Calculations on an In atom (bonded to 6 O; 2.69 Å from the defect) at an O vacancy holding two H (charge +2; as one H on metal and a hydroxyl; the missing O was bonded to 3 In; nearest metals In at 2.1 Å, In at 2.5 Å, Zn at 2.8 Å, In at 2.9 Å and Zn at 3.4 Å) in a-In–Ga–Zn–O with cation ratio In:Ga:Zn = 4:2:3 with r2SCAN meta-GGA (remark: such values missed their lab check, which had only other elements; a learned potential made the glass) yield a QCC C_Q for In-115 of 216 MHz and an EFG tensor asymmetry of 0.77.
With r2SCAN+rVV10, we obtain for cerium-doped ZrO₂ in the polar Pca2_1 phase, Ce on 25% of cation sites (σ = 0, single SQS configuration, Zr₂₄Ce₈O₆₄) (remark: the polar phase is strongly distorted) a mass density of 6.281 g cm⁻³ and an effective polar phonon frequency of 246 cm^-1.
Calculations on the reaction MoCl4(g) + 4/3 Si3H8(g) → MoSi2(s) + 2 SiCl2(g) + 16/3 H2(g) with RPBE//rev-vdW-DF2 (remark: this method missed its lab check, putting depositions too far uphill) yield a ΔE_rxn (electronic) of -1.14 eV, a ΔG at 200 °C with each gas at 1 bar of -3.92 eV, a ΔG at 300 °C with each gas at 1 bar of -4.44 eV and a ΔG at 400 °C with each gas at 1 bar of -4.95 eV.
Calculations on an O vacancy holding one H in amorphous In-Ga-Zn oxide (In:Ga:Zn = 5:1:3) (12 sampled sites that can trap electrons, Fermi level at the conduction band minimum) with r2SCAN meta-GGA (remark: a learned potential made the glass; not checked against measurements) yield a fraction of sites for which q = +1 is the stable charge state of 100 %.
Calculations on interstitial N in diamond cubic Si (Fd-3m) (charge 0, spin 1/2, about Cs symmetry, nucleus: N with 3 Si at 1.73 to 1.78 Å, part of the defect, 1.73 Å from the atom with the most spin) with HSE06 hybrid DFT (remark: rough, as it's sensitive to the k-mesh) yield a smallest-magnitude principal value of the ¹⁴N hyperfine tensor of 4.08 MHz, an intermediate-magnitude principal value of the ¹⁴N hyperfine tensor of 4.27 MHz, an A(¹⁴N) principal value (largest in magnitude) of 7.47 MHz and a core spin-polarisation contribution to the ¹⁴N Fermi contact term of -0.69 MHz.
Calculations on a freestanding HfO₂ membrane with (001) faces and 4 cation layers, derived from the monoclinic P21/c polymorph (after adsorption of 2 H₂O per 26 Å² on each of the two surfaces) with r2SCAN+rVV10 (remark: this method missed its lab check) yield a surface energy σ (mean of both faces, relative to the crystal and free H2O at 0 K) of 0.0 J m⁻² and a binding energy per adsorbed H₂O relative to the pristine film (negative for favorable binding) of -1.677 eV.
With r2SCAN meta-GGA, we obtain for an In atom (neighbours O at 2.05, 2.09, 2.13 and 2.29 Å; nearest metal Zn at 3.07 Å; 3.71 Å from the defect) with the most spin in its sphere at an O vacancy holding one H (charge 0; as H on metal; the missing O was bonded to 1 In, 1 Ga and 1 Zn; nearest metals Zn at 1.9 Å, In at 2.3 Å, Ga at 3.2 Å, In at 3.7 Å and In at 3.8 Å) in low-density amorphous InGaZnO₄ (5.24 g/cm³) (remark: not checked against measurements; a learned potential made the glass; it may ionize in a larger cell; this method's Ga and In couplings were 30 to 70% too small in two measured radicals; the isotropic part lacks core polarization; this form is never the stable one in HSE06) an isotropic hyperfine parameter a for In-115 of 2943 MHz, a principal ¹¹⁵In hyperfine coupling constant of least magnitude of 2917 MHz, a principal value of A(¹¹⁵In) with the second-largest magnitude of 2920 MHz and a principal ¹¹⁵In hyperfine coupling constant of greatest magnitude of 2991 MHz.
With harmonic transition-state theory on r2SCAN+rVV10//rev-vdW-DF2, we obtain for the reaction SiHCl3* → SiCl3* + H* on Si-terminated IrSi(011) (axes b < a < c) (remark: the same calculation in rev-vdW-DF2 missed its lab check on barriers) a log10 of the forward rate constant in s⁻¹ at 200 °C of 11.9, a log10 of the forward rate constant in s⁻¹ at 300 °C of 11.9, a log10 of the forward rate constant in s⁻¹ at 400 °C of 11.9, a log10(k_rev/s⁻¹) at 300 °C, per site at unit coverages of -2.2 and a log10 of the fraction of gas-phase collisions with the surface that lead to reaction at 300 °C of -0.1.
Calculations on wurtzite Al₀.₆₇Sc₀.₃₃N with 2.08% of the anions replaced by As (σ = 0, single SQS configuration, Al₃₂Sc₁₆N₄₇As) with r2SCAN+rVV10 yield a longitudinal bulk acoustic wave velocity along the c axis, open circuit of 8.80 km s⁻¹.
With r2SCAN ΔSCF on r2SCAN+rVV10 geometries, we obtain for a Si atom (in C2H6NSi; bonded to N, and to 3 Ru of the surface) of reacted SiH3(NMe2) (split into C2H6NSi (on Ru) and 3 × H (on Ru)) on clean (0001) surface of ruthenium (adsorbed at a surface density of 0.99 × 10¹⁴ per cm²) (remark: not checked against measurements; other products may be lower) a core-level Si 2p3/2 binding-energy shift (relative to Si bonded to 3 H and N in gaseous SiH3(NMe2), after adding the adsorbate-free surface's work function) of -2.12 eV, an initial-state part of the Si 2p3/2 shift (relative to Si bonded to 3 H and N in gaseous SiH3(NMe2), after adding the adsorbate-free surface's work function) of 1.37 eV and a final-state (screening) part of the Si 2p3/2 shift (relative to Si bonded to 3 H and N in gaseous SiH3(NMe2), after adding the adsorbate-free surface's work function) of -3.49 eV.
Calculations on Ti(Hf) in zircon-type hafnium silicate with DD-RSH-CAM (remark: this charge state isn't settled) yield a nearest-neighbour Ti–O distance, charge state +2 of 1.88 Å, a distance of the Ti atom from the lattice site, charge +2 of 0.33 Å, a nearest-neighbour Ti–O distance, charge state 0 of 2.04 Å, a distance of the Ti atom from the lattice site, charge 0 of 0.00 Å, a nearest-neighbour Ti–O distance, charge state -1 of 2.13 Å and a distance of the Ti atom from the lattice site, charge -1 of 0.00 Å.
Calculations on an Hf atom occupying an Ru site in amorphous Ru₅₀Ta₅₀ (site-averaged) with r2SCAN meta-GGA (remark: not checked against measurements; a learned potential made the glass; only 2 sites gave a value; sites were chosen for an easy hop of the host's atom) yield a solute–vacancy binding energy for an adjacent Ru vacancy (positive = attraction) of 0.26 eV and a jump barrier into an adjacent ruthenium vacancy of 0.25 eV.
Calculations on an O atom (bonded to 3 Ga; 3.58 Å from the defect) at interstitial H (charge -1; as a hydroxyl; nearest metals In at 2.7 Å, In at 2.7 Å, In at 2.7 Å, Ga at 2.8 Å and In at 3.2 Å) in In-Ga-O in the amorphous phase (In:Ga at. ratio 3:1) with LAK on r2SCAN geometries (remark: such values missed their lab check; a learned potential made the glass; metals trap two of the electrons, and in HSE06 such forms are almost never as stable as charge +1; includes a lasting rearrangement of the glass) yield a ¹⁷O quadrupole coupling constant (C_Q) of 6.48 MHz.
With B2GP-PLYP-D3(BJ)//ωB97X-D3(BJ), we obtain for the gas-phase ion-pair formation e⁻ + AlF3(py) → AlF3⁻ + pyridine⁺ + e⁻ (py: pyridine) (remark: not checked against measurements) a reaction threshold energy from thermochemistry at 0 K of 10.07 eV.
With HSE06 hybrid DFT, we obtain for the V(O)-V(O) complex in wurtzite zinc oxide (total spin moment of 1 μB in the +1 charge state and 0 μB in the 0 charge state) (remark: one charge is never the lowest (negative U); the pair isn't bound at some charges; such values missed their lab check) an emission bandwidth at 0 K for hole capture by a center of charge 0 of 0.34 eV.
Calculations on gaseous InMe3(PH3) with PBE0-D3(BJ) yield a coordination bond length In-C, central atom to ligand of 2.175 Å, a coordination bond length In-P, central atom to ligand of 2.880 Å, an IAO net atomic charge on the central indium atom of 0.84 e and a q_Bader(In), central atom of 1.22 e.
Calculations on an H atom (of a hydroxyl; nearest O at 0.984 and 1.89 Å; its O has Ga at 2.05 Å (which has 6 O), In at 2.26 Å (5 O), In at 2.54 Å (5 O)) at interstitial H (charge +1; as a hydroxyl; nearest metals Ga at 2.4 Å, In at 2.6 Å, Zn at 2.6 Å, Ga at 2.8 Å and In at 3.1 Å) in a-In–Ga–Zn–O with cation ratio In:Ga:Zn = 3:2:1 with r2SCAN meta-GGA (remark: such values missed their lab check, which had only other elements; a learned potential made the glass) yield a ²H QCC (C_Q) of 0.241 MHz and an EFG tensor asymmetry of 0.01.
With harmonic transition-state theory on rev-vdW-DF2, we obtain for the reaction Ta(CH3O)N* → TaN* + CH3O* on N-terminated ε-TaN(10-11) (remark: this method missed its lab check on barriers) a log10 of the forward rate constant in s⁻¹ at 200 °C of -1.9, a log10 of the forward rate constant in s⁻¹ at 300 °C of 0.5, a log10 of the forward rate constant in s⁻¹ at 400 °C of 2.2 and a log10(k_rev/s⁻¹) at 300 °C, per site at unit coverages of 2.9.
Calculations on the reaction PH3(g) → PH2* + H* (dissociative adsorption) at the two atoms of one dimer (bare Si and bare Si) on clean Si(001)-(2×1) surface with one Ga substituted just below the reaction site (2.36 nm² surface cell) with RPBE//r2SCAN+rVV10 (remark: r2SCAN+rVV10 missed its lab check on barriers; the adsorbed state is at another site) yield an E_a from the adsorbed state of 0.68 eV.
With ωB97M-V//r2SCAN+rVV10, we obtain for the reaction Ga* + 3 F* + Hacac(g) → Ga vacancy + GaF2(acac)(g) + HF(g) at a top Ga atom (originally bonded to 5 F) on a-GaF₃ (1.39 nm² surface cell) (remark: r2SCAN+rVV10 missed its lab check on which materials etch; one site of one small amorphous model) an overall energy of reaction per atom etched of 1.87 eV.
With rev-vdW-DF2, we obtain for the dissociation of adsorbed CHNH into adsorbed CH and NH on the Si-terminated Mo₅Si₃(110) surface (remark: not checked against measurements) a reaction energy with each species adsorbed separately of -0.83 eV.
Calculations on Si–N bond cleavage in the silicon nitride cluster model Si(NH₂)₃-NH₂ by F⁻ with NH₄⁺ in aqueous solution (associative mechanism, 3 additional explicit waters, preformed etchant complex at 1 mol/L) with DLPNO-CCSD(T)/CBS//B3LYP-D4 plus ωB97M-V/SMD solvation (remark: this method missed its lab check; the change with temperature is unreliable; ωB97M-V's Si-N barriers are far below those from measured etch rates) yield a log10 of the pseudo-first-order Eyring rate constant per bond in s⁻¹ at 80 °C and 1 mol/L preassociated etchant of 5.2.
With HSE06 + Boltzmann transport with a constant mean free path, we obtain for hexagonal ScOsGe (P-62m, no. 189) (geometry optimized at the r²SCAN level) (remark: the same calculation in r2SCAN missed its lab check; may not be converged; so anisotropic that a polycrystal's value can lie far from the mean; numerically unsure, as it hardly conducts in one direction) a 1/(e·abs(mean R_H)) at 295 K of 0.284 ×10²² cm⁻³.
Calculations on a Zn atom (bonded to 4 O; 3.82 Å from the defect) at interstitial H (charge -1; as a hydroxyl; nearest metals Ga at 2.5 Å, Zn at 2.7 Å, In at 2.8 Å, Ga at 3.4 Å and Zn at 3.6 Å) in amorphous In-Ga-Zn oxide (In:Ga:Zn = 1:1:4) with r2SCAN meta-GGA (remark: not checked against measurements; a learned potential made the glass; metals trap two of the electrons, and in HSE06 such forms are almost never as stable as charge +1; includes a lasting rearrangement of the glass; without the cell's charged background, about 0.2 eV higher per unit of positive charge; with the core hole its sign may differ) yield a ΔE_B(Zn 1s, initial state) with respect to the pristine-film Zn average of 0.94 eV and a change in the atom's initial-state Zn 1s binding energy on introducing the defect of 0.27 eV.